Calculated properties

formula	space group	theory	result
Sr2AuGa3Ge4 (strontium gold gallium germanide)	#115	r2SCAN meta-GGA	field gradient Vzz (Au) -7.45 ×10²¹ V/m²; field gradient's asymmetry (Au) 0.00
Sr2AuF6 (strontium gold fluoride)	#64	r2SCAN meta-GGA	field gradient Vzz (Au) 2.07 ×10²¹ V/m²; field gradient's asymmetry (Au) 0.58
Y5Ir2Bi intermetallic	#140	r2SCAN meta-GGA	field gradient Vzz (Ir) 11.5 ×10²¹ V/m²; field gradient's asymmetry (Ir) 0.54; quadrupole coupling size (Ir) 227 MHz; highest NQR line (Ir) 119 MHz; field gradient Vzz (Bi) 0.97 ×10²¹ V/m²; field gradient's asymmetry (Bi) 0.00
YIrPtSi2 (yttrium iridium platinum silicide)	#129	r2SCAN meta-GGA	field gradient Vzz (Pt) 0.35 ×10²¹ V/m²; field gradient's asymmetry (Pt) 0.00
TaNi3S4	P-43m	r2SCAN meta-GGA	field gradient Vzz (Ni) 3.02 ×10²¹ V/m²; quadrupole coupling size (Ni) 11.8 MHz; highest NQR line (Ni) 5.91 MHz
Ag2PbAuBr8 (silver lead gold bromide)	#10	r2SCAN+rVV10	field gradient Vzz (Ag) 4.88 ×10²¹ V/m²; field gradient Vzz (Au) -15.6 ×10²¹ V/m²; field gradient's asymmetry (Au) 0.31
CrNi6Ir intermetallic	#139	r2SCAN meta-GGA	field gradient Vzz (Ir) -11.8 ×10²¹ V/m²; field gradient's asymmetry (Ir) 0.00
CsRbAuAs (cesium rubidium gold arsenide)	#11	r2SCAN+rVV10	field gradient Vzz (Au) -53.5 ×10²¹ V/m²; field gradient's asymmetry (Au) 0.01; quadrupole coupling size (Au) 708 MHz; highest NQR line (Au) 354 MHz
Ce2Ni3Os intermetallic	#166	r2SCAN meta-GGA	field gradient Vzz (Os) -33.5 ×10²¹ V/m²; field gradient's asymmetry (Os) 0.00
CaPtGaSn intermetallic	#12	r2SCAN meta-GGA	field gradient Vzz (Pt) -8.59 ×10²¹ V/m²; field gradient's asymmetry (Pt) 0.60
Pd4Pt4Au intermetallic	#139	r2SCAN meta-GGA	field gradient Vzz (Au) -1.32 ×10²¹ V/m²; field gradient's asymmetry (Au) 0.00; quadrupole coupling size (Au) 17.5 MHz; highest NQR line (Au) 8.73 MHz
IrCuZn2 intermetallic	#65	r2SCAN meta-GGA	field gradient Vzz (Ir) 13.8 ×10²¹ V/m²; field gradient's asymmetry (Ir) 0.90; quadrupole coupling size (Ir) 273 MHz; highest NQR line (Ir) 154 MHz
Ba6Rh2PtAu intermetallic	#146	r2SCAN meta-GGA	field gradient Vzz (Pt) -7.72 ×10²¹ V/m²; field gradient's asymmetry (Pt) 0.00; field gradient Vzz (Au) -11.8 ×10²¹ V/m²; field gradient's asymmetry (Au) 0.00; quadrupole coupling size (Au) 156 MHz; highest NQR line (Au) 78.2 MHz
La5Au2C2 (lanthanum gold carbide)	#55	r2SCAN meta-GGA	field gradient Vzz (Au) 28.6 ×10²¹ V/m²; field gradient's asymmetry (Au) 0.67; quadrupole coupling size (Au) 378 MHz; highest NQR line (Au) 203 MHz
Tm5Ir2 intermetallic	#15	r2SCAN meta-GGA	field gradient Vzz (Ir) 20.4 ×10²¹ V/m²; field gradient's asymmetry (Ir) 0.46; quadrupole coupling size (Ir) 402 MHz; highest NQR line (Ir) 208 MHz
La2Rh2AuSi3	Amm2	r2SCAN meta-GGA	field gradient Vzz (Au) 48.5 ×10²¹ V/m²; field gradient's asymmetry (Au) 0.11; quadrupole coupling size (Au) 642 MHz; highest NQR line (Au) 321 MHz
SrCa3Pt intermetallic	#65	r2SCAN meta-GGA	field gradient Vzz (Pt) 10.1 ×10²¹ V/m²; field gradient's asymmetry (Pt) 0.16
ZrOsP (zirconium osmium phosphide)	#189	r2SCAN meta-GGA	field gradient Vzz (Os) -1.12 ×10²¹ V/m²; field gradient's asymmetry (Os) 0.29
AuAs	P42/mmc	r2SCAN meta-GGA	field gradient Vzz (Au) 40.3 ×10²¹ V/m²; field gradient's asymmetry (Au) 0.60; quadrupole coupling size (Au) 533 MHz; highest NQR line (Au) 282 MHz
La8Pt5Au intermetallic	#82	r2SCAN meta-GGA	field gradient Vzz (Au) -13.1 ×10²¹ V/m²; field gradient's asymmetry (Au) 0.00; quadrupole coupling size (Au) 174 MHz; highest NQR line (Au) 86.8 MHz
SrPt2Au4 intermetallic	#139	r2SCAN meta-GGA	field gradient Vzz (Pt) -12.0 ×10²¹ V/m²; field gradient's asymmetry (Pt) 0.00
HfPdPtAu	I-4m2	r2SCAN meta-GGA	field gradient Vzz (Au) -19.4 ×10²¹ V/m²; field gradient's asymmetry (Au) 0.00; quadrupole coupling size (Au) 256 MHz; highest NQR line (Au) 128 MHz
Ba8Ni2Au intermetallic	#12	r2SCAN meta-GGA	field gradient Vzz (Au) 8.60 ×10²¹ V/m²; field gradient's asymmetry (Au) 0.70
BaLaAuSe3 (barium lanthanum gold selenide)	#63	r2SCAN+rVV10	field gradient Vzz (Au) -9.52 ×10²¹ V/m²; field gradient's asymmetry (Au) 0.78; quadrupole coupling size (Au) 126 MHz; highest NQR line (Au) 69.0 MHz
Rh2PtAl intermetallic	#65	r2SCAN meta-GGA	field gradient Vzz (Pt) 10.8 ×10²¹ V/m²; field gradient's asymmetry (Pt) 0.90
Hf2Fe3Pt intermetallic	#194	r2SCAN meta-GGA	field gradient Vzz (Hf) 3.54 ×10²¹ V/m²; quadrupole coupling size (Hf) 288 MHz; highest NQR line (Hf) 61.8 MHz
Ca2RhIrSb2 (calcium rhodium iridium antimonide)	#72	r2SCAN meta-GGA	field gradient Vzz (Ir) -10.7 ×10²¹ V/m²; field gradient's asymmetry (Ir) 0.36; quadrupole coupling size (Ir) 212 MHz; highest NQR line (Ir) 108 MHz
CaAu2ZnAl intermetallic	#119	r2SCAN meta-GGA	field gradient Vzz (Au) -14.1 ×10²¹ V/m²; field gradient's asymmetry (Au) 0.51
CuGaMg3PtY3	#174	r2SCAN meta-GGA	field gradient Vzz (Pt) 27.7 ×10²¹ V/m²; field gradient's asymmetry (Pt) 0.00
Mg3IrIn3Ge2	P-62m	r2SCAN meta-GGA	field gradient Vzz (Ir) 17.3 ×10²¹ V/m²; field gradient's asymmetry (Ir) 0.00
BaPtAgBi2 intermetallic	#129	r2SCAN+rVV10	field gradient Vzz (Pt) -7.79 ×10²¹ V/m²; field gradient's asymmetry (Pt) 0.00
Ba2Pt4Zn5	Fmmm	r2SCAN meta-GGA	field gradient Vzz (Pt) -12.6 ×10²¹ V/m²; field gradient's asymmetry (Pt) 0.42